First-principles data

When La(Hf) in monoclinic HfO2 (charge +1, spin 1, about C1 symmetry, nucleus: O with 1 O at 2.10 Å and 4 Hf at 2.20 to 2.45 Å, 2.1 Å from the atom with the most spin) is calculated with PBEsol on HSE06 geometries (remark: a lower, rearranged state exists), the isotropic hyperfine interaction with the oxygen-17 nucleus is -26.1 MHz, the oxygen-17 anisotropic hyperfine constant b, defined by A∥ = a + 2b is -30.0 MHz, the electric quadrupole interaction constant eQV_zz/h of O-17 is -5.54 MHz and the site spin magnetisation (Voronoi-cell integration) is 0.383 electrons. When Fe(Zr) in m-ZrO2 (charge +2, spin 3, about C1 symmetry, nucleus: O with 1 Fe at 2.06 Å and 3 Zr at 2.12 to 2.24 Å, 2.06 Å from the atom with the most spin) is calculated with PBEsol on HSE06 geometries (remark: not a gapped ground state in this method), the isotropic hyperfine interaction with the oxygen-17 nucleus is -11.0 MHz, the oxygen-17 anisotropic hyperfine constant b, defined by A∥ = a + 2b is -2.46 MHz, the electric quadrupole interaction constant eQV_zz/h of O-17 is -1.80 MHz and the site spin magnetisation (Voronoi-cell integration) is 0.129 electrons. When Zr(Al) in sapphire (Al2O3) (charge -1, spin 1, about C3 symmetry, nucleus: O with 4 Al at 1.84 to 2.00 Å, 3.2 Å from the atom with the most spin, mean of 3 alike) is calculated with r²SCAN on HSE06 geometries (remark: in a test radical the isotropic part was over 25% off the all-electron value), the isotropic hyperfine interaction with the oxygen-17 nucleus is -6.89 MHz and the oxygen-17 anisotropic hyperfine constant b, defined by A∥ = a + 2b is -0.85 MHz. We ran PBEsol on HSE06 geometries on N(O) in alpha-quartz SiO2 [P3221] (charge 0, spin 1/2, about C1 symmetry, nucleus: O with 2 Si at 1.61 Å, 2.69 Å from the atom with the most spin, the lower in isotropic coupling's size of 2 such) and found that its isotropic hyperfine interaction with the oxygen-17 nucleus is -2.59 MHz, its oxygen-17 anisotropic hyperfine constant b, defined by A∥ = a + 2b is -1.50 MHz, its electric quadrupole interaction constant eQV_zz/h of O-17 is -5.02 MHz and its site spin magnetisation (Voronoi-cell integration) is 0.008 electrons. When Cr(Zn) in wurtzite ZnO [P63mc] (charge +2, spin 1, about C3v symmetry, nucleus: O with 4 Zn at 1.94 to 1.99 Å, 3.79 Å from the atom with the most spin, mean of 6 alike) is calculated with DD-PBE0 on HSE06 geometries, the isotropic hyperfine interaction with the oxygen-17 nucleus is -0.51 MHz, the oxygen-17 anisotropic hyperfine constant b, defined by A∥ = a + 2b is -0.21 MHz, the electric quadrupole interaction constant eQV_zz/h of O-17 is 0.32 MHz and the site spin magnetisation (Voronoi-cell integration) is 0.001 electrons. When a nearest-neighbor Hf(In)–V(Zn) pair in monoclinic ZnGaInO4 [P2/m] (Ga and Zn ordered in rows, charge 0, spin 1/2, on the In site with 6 O at a mean 2.19 Å, about C1 symmetry, nucleus: O with 1 Hf at 2.00 Å and 2 In at 2.11 Å, 3.06 Å from the atom with the most spin) is calculated with HSE06 (remark: this charge is never the stable one), the isotropic hyperfine interaction with the oxygen-17 nucleus is -6.48 MHz, the oxygen-17 anisotropic hyperfine constant b, defined by A∥ = a + 2b is -4.17 MHz, the site spin magnetisation (Voronoi-cell integration) is 0.022 electrons, the atomic s spin population ρs (PAW sphere) is 0.001 electrons and the p-orbital spin population in the atom's PAW sphere is 0.020 electrons. When Al(Hf) in monoclinic ZrHfO4 [Pc] (polar orthorhombic phase, Hf and Zr in alternate (001) planes, charge +1, spin 1, about C1 symmetry, nucleus: O with 2 Hf at 2.09 to 2.19 Å, 1 Zr at 2.23 Å and 1 O at 2.26 Å, 4.97 Å from the atom with the most spin) is calculated with r²SCAN on HSE06 geometries (remark: a lower, rearranged state exists; in a test radical the isotropic part was over 25% off the all-electron value), the isotropic hyperfine interaction with the oxygen-17 nucleus is -35.6 MHz and the oxygen-17 anisotropic hyperfine constant b, defined by A∥ = a + 2b is -28.4 MHz. When W(Ti) in rutile (TiO2) (charge +1, spin 1/2, about D2h symmetry, nucleus: O with 2 Ti at 1.96 to 2.00 Å and 1 W at 1.98 Å, 1.98 Å from the atom with the most spin, mean of 4 alike) is calculated with DD-PBE0 on HSE06 geometries, the isotropic hyperfine interaction with the oxygen-17 nucleus is 3.27 MHz, the oxygen-17 anisotropic hyperfine constant b, defined by A∥ = a + 2b is -5.79 MHz and the site spin magnetisation (Voronoi-cell integration) is 0.041 electrons. We ran PBEsol on HSE06 geometries on F(O) in cubic Y2O3 (charge 0, spin 1/2, about C1 symmetry, nucleus: O with 4 Y at 2.22 to 2.29 Å, 2.22 Å from the atom with the most spin) (remark: this charge is never the stable one) and found that its isotropic hyperfine interaction with the oxygen-17 nucleus is -11.4 MHz, its oxygen-17 anisotropic hyperfine constant b, defined by A∥ = a + 2b is -2.32 MHz, its electric quadrupole interaction constant eQV_zz/h of O-17 is -0.96 MHz and its site spin magnetisation (Voronoi-cell integration) is 0.051 electrons.